First-principles data

formula & symmetry & system & theory & remark & result \\
\hline
loss of one O atom from adsorbed CHCHO to the Mo(110) surface, leaving C2H2* and O* & - & - & optB88-vdW//rev-vdW-DF2 & not checked against measurements & reaction energy E_rxn, non-interacting separate adsorbates -2.32 eV \\
gas-phase dissociative electron attachment e⁻ + PbMe2 → PbMe⁻ + CH3 & - & - & ωB97M-V//ωB97X-D3(BJ) & not checked against measurements & minimum energy thermochemically required for the reaction at 0 K 1.31 eV \\
clean ruthenium (0001) surface & - & MoCl5 adsorbed on a full inhibitor layer of acetic acid (bound by AcOH → C2H3O2* + ½ H2; 7.6 per nm²), 1.57 nm² cell & transition-state theory on rev-vdW-DF2//r2SCAN+rVV10 & not checked against measurements; each molecule is taken to wait as the bound ion; the adsorbed precursor is ionized, so this holds only at about one per cell; with estimated vibrations & Arrhenius parameter Ea of molecular desorption at 400 °C 1.21 eV; log10 of the rate coefficient for molecular desorption in s⁻¹ at 250 °C 5.2; log10 of the rate coefficient for molecular desorption in s⁻¹ at 400 °C 7.8; log10 of the rate coefficient for molecular desorption in s⁻¹ at 550 °C 9.4 \\
amorphous HfO2 with 6.7 OH per nm² & - & reaction O-H* + hexyne → O-(hexyne·H)* (hexyne = 3-hexyne), 1.19 nm² cell, gas at 10 Pa & transition-state theory on optB88-vdW//r2SCAN+rVV10 & r2SCAN+rVV10 missed its lab check on sticking probabilities; a lower path may exist; one patch of a glass that a learned potential made & Arrhenius activation energy for reaction from the adsorbed state (250 °C) 1.66 eV; lg(k/s⁻¹) for the reaction starting from the adsorbed state, 250 °C -5.2; log10 of the reverse rate constant in s⁻¹ at 250 °C -11.9; log10 γ (γ = reaction probability per collision) at 250 °C -13.5 \\
B1 YSe & - & r2SCAN structure & HSE06 + Boltzmann transport with a constant mean free path & the same calculation in r2SCAN missed its lab check; the lattice has imaginary phonons at 295 K in one or more functionals & 1/(e·abs(mean RH)) at 295 K 2.69 ×10²² cm⁻³; Hall mobility μH at 295 K per nanometer of mean free path 2.14 cm²/Vs \\
OH-terminated amorphous SiO2 (4.1 OH nm⁻²) & - & reaction [C7H18NO2Si]* + Ru(tmm)(CO)3 → [C7H18NO2Si]Ru(tmm)(CO)2* + CO (Ru(tmm)(CO)3 = tricarbonyl(trimethylenemethane)ruthenium) at a full inhibitor layer of (3-aminopropyl)triethoxysilane (bound by APTES + H* → SiC7H18NO2* + C2H6O; 1.4 per nm²), 1.45 nm² cell & HSE06-D3(BJ)//r2SCAN+rVV10 & not checked against measurements; an unconfirmed saddle; one patch of a glass that a learned potential made; other bonds change too; the slab has a lower form & apparent activation energy relative to the separated reactants 1.10 eV; barrier height measured from the adsorbed state 1.73 eV \\
a-InGaZnO4 at a low density of 5.53 g/cm³ & - & O atom (bonded to 1 In and 2 Ga; 2.81 Å from the defect) at interstitial H (charge +1; as a hydroxyl; nearest metals Ga at 2.4 Å, In at 2.7 Å, Ga at 2.8 Å, Zn at 2.9 Å and Ga at 2.9 Å) & DFT-r2SCAN & not checked against measurements; a learned potential made the glass; without the cell's charged background, about 0.2 eV higher per unit of positive charge; with the core hole its sign may differ & initial-state O 1s binding energy relative to the average for oxygen in the defect-free film 0.06 eV; initial-state oxygen 1s core-electron binding energy minus that of the same atom without the defect -0.01 eV \\
TiN(100) (clean surface) & - & reaction RuO4 → RuO3* + O* at a full inhibitor layer of butylphosphonic acid (bound by BuPO3H2 → PC4H10O3* + ½ H2; 5.6 per nm²), less one molecule per cell,, 1.78 nm² cell, gas at 10 Pa & transition-state theory on rev-vdW-DF2//r2SCAN+rVV10 & not checked against measurements; a surface atom is drawn up, over an unknown barrier; from a constrained structure, not a true saddle; its electronic state is in doubt; the adsorbed precursor is ionized, so this holds only at about one per cell; with estimated vibrations & log10(r_net / s⁻¹) per site at 150 °C, competing reactions neglected 4.3; log10(r_net / s⁻¹) per site at 250 °C, competing reactions neglected 4.3; log10(r_net / s⁻¹) per site at 350 °C, competing reactions neglected 4.2 \\
GaN & - & Ti_{i} defect, net spin 1 μB at charge +3 and 2 μB at charge +2 & DFT-r2SCAN & this method missed its lab check & E(3+/2+) - E_VBM 1.38 eV; E_CBM - E(3+/2+) 0.98 eV \\
C & Fd-3m & Al on C's site next to O on C's site, in its lowest form at each charge & DFT-r2SCAN & - & relaxation volume ΔV_rel of the +1 charge state, Fermi energy at the valence band edge 11.0 Å3; relaxation volume (charge state +1, electron reservoir at the CBM) 11.8 Å3; biaxial strain coefficient of the formation energy ((001) plane, tensile strain positive) in charge state +1, Fermi energy at the valence-band maximum -551 meV/%; strain derivative of the defect formation energy for uniaxial stress along [110] (tensile strain positive), charge state +1, EF at the VBM, minimum over defect orientations -314 meV/%; strain coefficient of the formation energy (tension positive) for uniaxial loading along [110] with free lateral relaxation, most positive over orientations, charge +1, Fermi level at EV -230 meV/% \\
NbPtGe & Pnma, no. 62 & r2SCAN structure, axes b < a < c & LAK & - & average carrier speed at the Fermi level 3.19 ×10⁵ m/s \\
gaseous GeBrI2 & - & name: bromodiiodogermyl radical & ωB97M-V without VV10//ωB97X-D3(BJ) & not checked against measurements & isotropic static electronic polarizability 19.5 Å3 \\
amorphous indium gallium zinc oxide with an atomic ratio of In:Ga:Zn = 10:1:1 & - & O atom (bonded to 2 In and 1 Ga; 2.80 Å from the defect) at interstitial H (charge -1; as a hydroxyl; nearest metals In at 2.6 Å, Ga at 2.7 Å, In at 2.7 Å, In at 3.1 Å and Zn at 3.2 Å) & DFT-r2SCAN & not checked against measurements; a learned potential made the glass; metals trap two of the electrons, and in HSE06 such forms are almost never as stable as charge +1; includes a lasting rearrangement of the glass; without the cell's charged background, about 0.2 eV higher per unit of positive charge; with the core hole its sign may differ & initial-state O 1s binding energy relative to the average for oxygen in the defect-free film -0.18 eV; initial-state oxygen 1s core-electron binding energy minus that of the same atom without the defect -0.23 eV \\
fluorosilicate glass (SiOF) with 7% F (modelled as Si36F8O68) & - & reaction Si-O + HF → Si-F + H-O of one molecule with one Si-O bond, at one 1.63 Å bond picked for a low transition state, with the attacked Si bonded to 4 O, and the leaving O to 2 Si at an angle of 132° to the bond & r2SCAN+rVV10 & barely checked against measurements; the glass is a bond-switching model; probably about 0.2 eV too low, to judge by coupled cluster on molecules; the highest of 2 saddles & reaction barrier measured from the free molecule and the empty glass 0.57 eV; barrier height from the molecule's lowest-energy configuration adjacent to the bond 1.07 eV \\
polar orthorhombic (Pca21) HfO2 with Y on 6.25% of the cation sites and Nb on 6.25% of the cation sites & - & stress-free, one quasi-random Hf28Y2Nb2O64 cell, uniform polarization reversal with oxygen crossing the cation planes, through Pbcm & DFT-PBEsol & the same calculation in r2SCAN+rVV10 missed its lab check; real films switch at far lower fields & intrinsic coercive field from the maximum slope of the switching path, forward 18.2 MV/cm; theoretical intrinsic coercivity from the steepest slope of the polarization-reversal path, backward 18.0 MV/cm \\
Ge & Fd-3m, no. 227 & interstitial H at the 90° Shockley partial, Burgers vector 1/6⟨112⟩, line along ⟨110⟩, glide plane (111), core structure: glide set, with the double-period reconstruction, one defect per 16.1 Å of line & DFT-r2SCAN & this method missed its lab check in Si & defect–dislocation interaction energy, attraction counted as positive, Fermi energy 0.02 eV above the valence band edge 0.49 eV; defect–dislocation interaction energy, attraction counted as positive, Fermi energy 0.24 eV above the valence band edge 0.66 eV \\